Simulation summary

formula; space group; system; functional; result
RbKAuAs; P21/m; -0.75% biaxial strain in the (010) plane; PBEsol; volume 30.0 Å³ per atom
CsGaSe2; #15; -; r2SCAN+D4; mean electron mass 0.67 electron masses